Relaxed structures from a DFT study of these cases:
- the reaction Hf(HCOO)3* + F* + HCOOH(g) → Hf(HCOO)4* + HF(g) at the added Hf atom (originally bonded to 6 F) on HfF4(100) with one added HfF4 unit
- the reaction Hf(HCOO)4* → Hf(HCOO)4(g) at the added Hf atom (originally bonded to 6 F) on HfF4(100) with one added HfF4 unit
- the reaction Hf* + 4 F* → HfF4(g) at the added Hf atom (originally bonded to 6 F) on HfF4(100) with one added HfF4 unit
- the reaction Hf* + 4 F* + 4 HCOOH(g) → Hf(HCOO)4(g) + 4 HF(g) at the added Hf atom (originally bonded to 6 F) on HfF4(100) with one added HfF4 unit
- the etch reaction HfF4(s) + 4 HCOOH(g) → Hf(HCOO)4(g) + 4 HF(g) of bulk HfF4 (C2/c)
- the added Hf atom (originally bonded to 6 F) carrying 3 HCOO (the surface has 3 F fewer) on HfF4(100) with one added HfF4 unit
- the added Hf atom (originally bonded to 6 F) carrying 4 HCOO (the surface has 4 F fewer) on HfF4(100) with one added HfF4 unit

They can include metastable forms and reference structures, such as a clean host or a free molecule. Learned potentials proposed many of the starting structures, and made any amorphous part.

A slab (C4F128H4Hf33O8), relaxed in r2SCAN+rVV10 with the first 54 atoms held:
177
Lattice="12.5099 0 0 -3.1301 12.1119 0 0 0 35" pbc="T T F"
F 6.862 3.337 6
F -0.847 4.198 6.009
F -0.958 9.393 6
F 3.844 10.254 6.009
F 12.185 1.041 6.611
F 3.534 3.062 6.595
F 4.365 7.097 6.611
F 8.224 9.118 6.595
F 9.27 5.714 6.898
F 1.45 11.769 6.898
F 7.005 0.626 7.086
F -0.815 6.682 7.086
F 9.272 3.13 7.294
F 1.452 9.186 7.294
Hf 7.364 2.529 7.61
Hf 10.753 4.718 7.566
Hf -0.456 8.585 7.61
Hf 2.933 10.774 7.566
F 1.586 2.205 8.095
F 6.276 8.261 8.095
F 4.196 5.037 8.199
F 8.885 11.093 8.199
F 5.468 2.561 8.308
F 10.158 8.617 8.308
F 11.482 2.902 8.389
F 3.661 8.958 8.389
Hf -0.117 1.059 8.47
Hf 3.429 3.119 8.461
Hf 4.573 7.115 8.47
Hf 8.118 9.175 8.461
F 7.421 4.031 8.985
F -0.319 5.206 9.028
F -0.399 10.087 8.985
F 4.371 11.262 9.028
F 1.973 4.347 9.243
F 6.662 10.404 9.243
F 10.512 0.708 9.254
F 3.602 1.217 9.28
F 8.157 1.512 9.276
F 6.129 6.044 9.302
F 2.691 6.764 9.254
F 8.292 7.274 9.28
F 0.337 7.568 9.277
F -1.691 12.1 9.302
F 9.638 5.04 9.384
F 1.818 11.096 9.384
F 0.243 1.979 10.409
F 4.248 3.604 10.396
Hf 7.881 5.522 10.368
Hf 1.084 5.927 10.354
F 4.932 8.034 10.409
F 8.938 9.661 10.396
Hf 0.06 11.578 10.368
Hf 5.774 11.983 10.354
F 7.149 0.323 11.396
F 8.666 3.903 11.443
F 6.285 4.598 11.409
F 2.775 5.395 11.422
F -0.668 6.385 11.406
F 0.87 9.955 11.426
F -1.53 10.661 11.425
F 7.466 11.454 11.426
F 4.663 0.383 11.506
F 2.286 0.924 11.523
F 9.441 1.508 11.515
F 0.613 4.202 11.465
F 9.345 6.445 11.514
F 6.969 6.974 11.515
F 1.619 7.563 11.517
F 5.296 10.263 11.455
Hf 0.916 2.261 12.337
Hf 4.386 4.426 12.304
Hf 5.603 8.331 12.33
F 7.476 9.13 12.349
Hf 9.073 10.48 12.321
F -0.006 0.388 12.359
F 2.782 3.08 12.377
F 4.683 6.447 12.35
F 5.18 2.577 12.725
F 11.427 2.583 12.707
F 3.606 8.637 12.712
F 9.873 8.63 12.715
Hf 5.966 0.713 13.11
F 7.551 2.078 13.099
Hf 9.43 2.868 13.109
F 10.322 4.762 13.073
Hf 10.653 6.781 13.126
F -0.245 8.118 13.138
Hf 1.614 8.937 13.119
F 2.542 10.817 13.086
F 0.249 10.336 13.844
F 5.691 4.76 13.907
F -0.199 5.743 13.854
F 5.59 9.657 13.944
F 4.528 11.864 13.875
F 4.026 0.599 13.97
F 9.756 0.994 14.026
F 0.894 3.583 13.959
F 8.07 4.207 13.96
F 3.183 4.883 13.997
F 8.72 6.59 13.996
F 1.967 7.012 13.981
F 6.315 7.277 14.009
F -2.15 10.805 13.955
F 7.844 10.903 13.997
F 1.592 1.193 14.054
F 10.137 3.227 15.036
Hf 1.406 5.286 15.018
F -1.738 7.511 15.047
F 6.125 1.395 15.069
Hf 7.163 5.684 15.051
F 2.26 9.256 15.055
Hf 6.103 11.324 15.081
Hf -0.623 11.719 15.071
F 0.448 6.88 15.959
F 1.215 11.302 16.019
F 2.308 3.665 16.052
F 6.701 3.879 16.144
F 5.377 6.037 16.078
F -0.833 9.839 16.093
F 4.367 10.569 16.05
F 8.363 0.779 16.203
F -0.167 4.46 16.183
F 8.815 5.146 16.194
F 6.775 9.725 16.22
F -2.32 11.908 16.262
F 7.56 12.095 16.333
F 2.868 1.13 16.419
F 7.557 7.249 16.364
F 2.668 6.031 16.5
F 3.725 8.3 16.906
Hf 6.893 2.002 16.983
Hf 10.435 4.107 16.961
Hf 2.588 10.18 17.037
F 11.356 2.263 17.064
F 4.862 2.381 17.064
Hf -0.859 8.003 17.077
F 10.711 6.15 17.193
F 9.669 8.479 17.175
F 8.749 2.924 17.339
F 1.168 8.741 17.294
F 6.231 0.087 17.459
Hf 4.222 6.545 17.718
Hf 12.077 0.473 17.812
Hf 2.948 2.783 17.772
Hf 7.652 8.7 17.896
F 1.089 1.883 17.96
F 4.273 4.541 18.014
F 8.616 10.53 17.997
F 5.985 7.282 18.294
F 1.188 10.837 18.527
O 0.057 6.785 18.584
F 1.959 4.102 18.756
F 10.627 4.101 18.832
F -0.904 9.24 18.753
O 3.576 9.869 18.805
F 6.75 2.246 18.86
F 6.409 9.715 18.937
F 10.807 0.708 19.198
O -2.208 11.907 19.289
O 3.578 1.776 19.402
F 3.404 6.836 19.398
F 8.444 7.826 19.381
C 0.692 6.953 19.651
C 3.542 10.138 20.049
H 1.059 6.052 20.149
O 0.946 8.061 20.19
Hf 0.368 10.057 20.335
C -2.497 11.197 20.297
C 3.993 1.192 20.447
H 4.519 10.256 20.53
O 2.516 10.254 20.736
H 8.984 11.215 20.679
O 3.688 0.038 20.765
O -1.664 10.487 20.89
H 4.651 1.77 21.105
F 0.389 9.709 22.191

A slab (C4F128H4Hf33O8), relaxed in r2SCAN+rVV10 with the first 54 atoms held:
177
Lattice="12.5099 0 0 -3.1301 12.1119 0 0 0 35" pbc="T T F"
F 6.862 3.337 6
F -0.847 4.198 6.009
F -0.958 9.393 6
F 3.844 10.254 6.009
F 12.185 1.041 6.611
F 3.534 3.062 6.595
F 4.365 7.097 6.611
F 8.224 9.118 6.595
F 9.27 5.714 6.898
F 1.45 11.769 6.898
F 7.005 0.626 7.086
F -0.815 6.682 7.086
F 9.272 3.13 7.294
F 1.452 9.186 7.294
Hf 7.364 2.529 7.61
Hf 10.753 4.718 7.566
Hf -0.456 8.585 7.61
Hf 2.933 10.774 7.566
F 1.586 2.205 8.095
F 6.276 8.261 8.095
F 4.196 5.037 8.199
F 8.885 11.093 8.199
F 5.468 2.561 8.308
F 10.158 8.617 8.308
F 11.482 2.902 8.389
F 3.661 8.958 8.389
Hf -0.117 1.059 8.47
Hf 3.429 3.119 8.461
Hf 4.573 7.115 8.47
Hf 8.118 9.175 8.461
F 7.421 4.031 8.985
F -0.319 5.206 9.028
F -0.399 10.087 8.985
F 4.371 11.262 9.028
F 1.973 4.347 9.243
F 6.662 10.404 9.243
F 10.512 0.708 9.254
F 3.602 1.217 9.28
F 8.157 1.512 9.276
F 6.129 6.044 9.302
F 2.691 6.764 9.254
F 8.292 7.274 9.28
F 0.337 7.568 9.277
F -1.691 12.1 9.302
F 9.638 5.04 9.384
F 1.818 11.096 9.384
F 0.243 1.979 10.409
F 4.248 3.604 10.396
Hf 7.881 5.522 10.368
Hf 1.084 5.927 10.354
F 4.932 8.034 10.409
F 8.938 9.661 10.396
Hf 0.06 11.578 10.368
Hf 5.774 11.983 10.354
F 7.142 0.336 11.38
F 8.676 3.915 11.45
F 6.287 4.587 11.423
F 2.756 5.383 11.437
F -0.648 6.401 11.432
F 0.885 9.926 11.375
F -1.519 10.643 11.427
F 7.456 11.446 11.424
F 4.653 0.373 11.523
F 2.277 0.914 11.519
F 9.44 1.511 11.521
F 0.595 4.202 11.464
F 9.356 6.448 11.515
F 6.967 6.959 11.519
F 1.634 7.563 11.511
F 5.284 10.263 11.461
F -0.017 0.386 12.328
Hf 0.908 2.272 12.337
Hf 4.382 4.418 12.318
F 4.672 6.431 12.319
Hf 5.605 8.316 12.328
F 7.477 9.115 12.318
Hf 9.076 10.476 12.3
F 2.78 3.067 12.353
F 5.172 2.567 12.741
F 11.428 2.583 12.74
F 3.616 8.615 12.751
F 9.869 8.637 12.756
F 2.583 10.805 13.048
Hf 5.99 0.715 13.103
F 7.547 2.101 13.084
Hf 9.424 2.891 13.122
F 10.347 4.764 13.083
Hf 1.607 8.936 13.072
Hf 10.648 6.778 13.156
F -0.259 8.147 13.176
F 0.258 10.414 13.716
F 4.563 11.876 13.844
F 5.659 4.762 13.948
F -0.178 5.782 13.9
F 5.637 9.642 13.942
F 4.106 0.571 14.016
F 9.751 1.016 14.016
F 1.596 1.174 14.011
F 0.926 3.585 13.981
F 8.062 4.231 13.977
F 3.163 4.826 14.021
F 8.704 6.585 13.984
F 1.943 7.037 14.006
F 6.251 7.24 14.007
F -2.183 10.845 13.954
F 7.847 10.873 13.963
F 2.173 9.313 15.022
Hf 6.139 11.32 15.041
Hf -0.614 11.705 15.017
F 6.186 1.399 15.084
F 10.079 3.258 15.064
Hf 1.426 5.296 15.081
Hf 7.139 5.697 15.101
F -1.752 7.421 15.105
F -0.88 9.721 15.807
F 4.353 10.533 15.912
F 10.848 0.058 16.117
F 2.946 1.314 16.146
F 6.744 3.803 16.15
F -0.25 4.488 16.121
F 0.492 6.858 16.151
F 7.542 7.376 16.211
F 1.042 11.239 16.201
F 8.457 0.706 16.277
F 2.069 3.658 16.324
F 8.804 5.23 16.265
F 5.458 5.945 16.279
F 2.826 6.025 16.36
F 6.715 9.863 16.356
F -2.137 11.919 16.397
F 3.566 8.312 16.923
Hf 2.648 10.123 16.92
Hf 6.991 1.956 17.003
F 11.361 2.306 17.026
Hf 10.426 4.178 16.982
Hf -0.865 8.119 17.078
F 6.207 0.038 17.279
F 4.952 2.373 17.334
F 10.823 6.185 17.306
F 9.691 8.538 17.302
F 1.094 8.858 17.331
F 8.788 2.938 17.364
Hf 12.004 0.496 17.74
Hf 2.993 2.538 17.785
Hf 4.232 6.515 17.909
Hf 7.651 8.655 17.935
F 8.561 10.59 17.86
F 1.049 1.893 18.021
F 5.712 7.988 17.996
F 3.651 4.444 18.064
F -0.884 10.045 18.315
F 3.318 0.566 18.544
F 10.741 4.07 18.838
F 8.237 7.073 18.805
O 3.839 10.086 18.787
F 6.967 1.926 18.89
F 10.632 0.69 19.03
O -0.441 7.537 19.015
O 1.769 10.668 18.973
F 2.84 7.02 19.127
F 5.414 5.797 19.209
O -2.457 11.914 19.417
C 2.907 10.436 19.533
F 7.203 9.438 19.622
O 2.766 2.802 19.82
Hf -0.177 11.162 19.939
C 0.059 7.918 20.116
C -2.85 11.164 20.384
O 0.187 9.087 20.525
H 3.012 10.552 20.612
H 8.594 11.065 20.604
H 0.405 7.115 20.777
C 2.438 2.154 20.87
O 2.391 0.925 21.005
O -1.979 10.557 21.037
F 1.088 11.376 21.355
H 2.178 2.775 21.736
